At the r2SCAN meta-GGA level, a Laves phase U₂Fe₃Ge(10-11) slab (outermost layer half a layer of UFe, subsurface U) shows a WF of 2.94 eV.
According to r2SCAN with HSE06 band edges, Sn_C in 3C-carborundum (in the growth that favours it most) has an E_form (EF at midgap) of 7.85 eV.
At the r2SCAN meta-GGA level, a cubic BaMoO₃(111) slab (outermost layer half a layer of Mo, subsurface BaO₃) shows a surface energy σ of 1.64 J m-2.
At the r2SCAN+rVV10 level, an orthorhombic caesium lead bromide(001) slab (outermost layer 2 Br, subsurface Br) shows a change in distance of the outermost Br atoms from the slab midplane on relaxation of -0.15 Å.
According to r2SCAN with HSE06 band edges, Br_Se in cobalt phosphoselenide (CoPSe) (space group Pbca) (in the growth that favours it most) (remark: further charges may be stable) has an E_form (EF at midgap) of 1.75 eV.
At the HSE06 hybrid DFT level, interstitial H in RbTmO2 (space group R-3m) (remark: 4f levels left out) shows an ε(+/-) − Ev of 3.71 eV and an Ec − ε(+/-) of 1.45 eV.
According to r2SCAN with HSE06 band edges, Si on Mg's site in Na2MgSi5O12 (space group P2/c) (remark: further charges may be stable) has a number of unpaired electrons per defect of charge +2 of 0.00, a number of unpaired electrons per defect of charge +1 of 1 and a number of unpaired electrons per defect of charge 0 of 0.00.
According to r2SCAN meta-GGA, an arsenopyrite-type RuSbTe(100) slab (outermost layer Te, subsurface Ru) has a scalar surface stress ½ Tr f (positive if tensile) of -0.8 N/m.
According to r2SCAN with HSE06 band edges, Hᵢ in Li₈Ta₂O₉ (space group P-1) has an ε(+/-) − Ev of 3.44 eV and an Ec − ε(+/-) of 2.12 eV.
According to r2SCAN with HSE06 band edges, P on S's site in RbBS3 (space group P21/c) (site 4e at 0.43 0.68 0.67) has a number of unpaired electrons per defect of charge +1 of 0.00, a number of unpaired electrons per defect of charge 0 of 1 and a number of unpaired electrons per defect of charge -1 of 0.00.
At the r2SCAN with HSE06 band edges level, Li on Ca's site in titanite-type CaGe2O5 (space group C2/c) (in the growth that favours it most) (remark: further charges may be stable) shows a formation energy E_f of the defect with charge +1 for a Fermi level at the top of the valence band of 2.25 eV, a formation energy E_f of the defect with charge 0 for a Fermi level at the top of the valence band of 1.69 eV and a formation energy E_f of the defect with charge -1 for a Fermi level at the top of the valence band of 3.08 eV.
At the HSE06 hybrid DFT level, the Fe_Ga-In_Ga associate in β-gallia shows a pairing energy (energy released on pairing) for Fermi level at the host's own trapped hole's level of 0.04 eV, a pairing energy (energy released on pairing) for Fermi energy at mid-gap of 0.00 eV, a pairing energy (energy released on pairing) for Fermi energy at the conduction band edge of 0.02 eV and a pairing energy (energy released on pairing) for neutral pair from neutral constituents of 0.00 eV.
At the r2SCAN with HSE06 band edges level, interstitial H in Cs(NH3)NH2 (space group Pnma) (in equilibrium with the phases into which the crystal would decompose) shows an E_form (EF at midgap) of -0.11 eV.
At the r2SCAN+rVV10 level, a MgCd₃Te₄(100) slab (space group Amm2) (outermost layer Cd₂Te₂, subsurface MgCdTe₂ and, on the other side, outermost layer MgCdTe₂, subsurface Cd₂Te₂) shows a surface energy averaged over both terminations of 0.40 J m-2 and a mean tensile surface stress averaged over in-plane directions of 0.2 N/m.
According to r2SCAN+rVV10, CrGeSe₃ (space group P2₁/m) has a dNN(Ge–Se) of 2.47 Å and a dNN(Cr–Se) of 2.52 Å.
According to r2SCAN meta-GGA, an Al₂SiO₄F₂(100) slab (space group Pnma) (outermost layer half a layer of O₂F₄, subsurface 2 Al, from the bulk band edges) has a CBM depth below vacuum of 3.63 eV.
At the r2SCAN+rVV10 level, PuSn2F8 (space group C2/m) shows a bulk interlayer spacing of 6.45 Å and a shortest interatomic distance between layers of 2.61 Å.
According to r2SCAN with HSE06 band edges, V_Bi in Bi₆MgO₈(SO₄)₂ (space group C2) (site 4c at 0.16 0.58 0.99) has a number of unpaired electrons per defect of charge +2 of 1, a number of unpaired electrons per defect of charge +1 of 2, a number of unpaired electrons per defect of charge 0 of 1, a number of unpaired electrons per defect of charge -1 of 0.00, a number of unpaired electrons per defect of charge -2 of 1 and a number of unpaired electrons per defect of charge -3 of 0.00.
At the r2SCAN meta-GGA level, the (111) surface of Fe3NiN (space group Pm-3m) (ending in half a plane of N over Fe3Ni) shows a surface energy σ of 1.99 J m-2.
At the r2SCAN meta-GGA level, a ScCo₆Ge₄(0001) slab (space group P-6m2) (outermost layer Co₃Ge₃, subsurface ScCo₃Ge) shows a WF of 4.72 eV.
At the r2SCAN meta-GGA level, a NiTi₃S₆(11-26) slab (space group R-3) (outermost layer 3 S, subsurface NiTi₃) shows a scalar surface stress ½ Tr f (positive if tensile) of -0.1 N/m.
At the r2SCAN meta-GGA level, a random alloy of Mo0.476V0.524Si2 (space group P6222) shows a heat of mixing of -1.9 meV/atom, a regular solution parameter Ω of -0.022 eV per shared site, a total spin moment per atom of 0.01 Bohr magnetons per atom, a density of 5.52 g/cc and a unit-cell volume increase over the Vegard value of 0.2 %.
According to HSE06 hybrid DFT, a Rb₂TeSe₂(010) slab (space group Cmc2₁) (outermost layer Te, subsurface 2 Se, from the bulk band edges) has a VBM depth below vacuum of 4.92 eV.
At the r2SCAN meta-GGA level, a (001) slab of hafnium titanate (HfTiO₄) (space group I4₁/a) (outermost layer 2 O, subsurface HfTi) shows a surface energy σ of 1.17 J m-2.
According to HSE06 hybrid DFT, the Ge_Al-Y_Al associate in aluminium nitride (AlN) (remark: the host may rearrange around Ge_Al–Y_Al(-1)) has a metastable ε(0/-) − Ev of 4.34 eV and a metastable Ec − ε(0/-) of 1.25 eV.
At the r2SCAN with HSE06 band edges level, Si on N's site in β-SrCN2 (space group R-3m) (remark: further charges may be stable) shows a 0–0 transition energy for hole capture starting from charge state -1 of 2.55 eV, a Franck–Condon shift for hole capture at charge -1 of 0.80 eV, an average phonon energy for hole capture in charge state -1 of 63 meV, a ΔEb (classical, nonradiative hole capture, q = -1) of 0.97 eV, a luminescence peak if a centre of charge -1 captures a hole radiatively of 1.75 eV and a full width at half maximum of the emission band at room temperature for hole capture at charge -1 of 0.58 eV.
According to r2SCAN meta-GGA, a B2 YbAg(100) slab (outermost layer half a layer of Ag, subsurface Yb) has a surface energy σ of 1.03 J m-2.
According to r2SCAN with HSE06 band edges, Li on Mg's site in Sr3MgPtO6 (space group R-3c) (remark: further charges may be stable) has a number of unpaired electrons per defect of charge 0 of 1 and a number of unpaired electrons per defect of charge -1 of 0.00.
According to r2SCAN meta-GGA, paired Cu-on-Hg and Hg-on-Cu antisites in Cu₂HgSiSe₄ (space group Pmn2₁) (charge: 0) has a site-exchange energy for two neighboring atoms of 0.32 eV.
According to HSE06 hybrid DFT, the Si_Ga-Sn_In associate in indium gallium zinc oxide (InGaZnO₄) (space group P2/m) (an ordered alloy) has a pairing energy (energy released on pairing) for Fermi energy at the valence band edge of -0.38 eV, a pairing energy (energy released on pairing) for Fermi energy at mid-gap of -0.38 eV, a pairing energy (energy released on pairing) for Fermi energy at the conduction band edge of -0.38 eV and a pairing energy (energy released on pairing) for neutral pair from neutral constituents of -0.38 eV.
According to r2SCAN+rVV10 with HSE06 band edges, S on Ge's site in GeS2 (space group P42/nmc) (in the growth that favours it most) has an E_form (EF at midgap) of 2.44 eV.
According to r2SCAN+rVV10 with HSE06 band edges, Co_Cu in I-copper tungsten sulfide (remark: further charges may be stable) has an ε(+/0) − Ev of 0.41 eV, an Ec − ε(+/0) of 1.92 eV, an ε(0/-) − Ev of 2.02 eV and an Ec − ε(0/-) of 0.31 eV.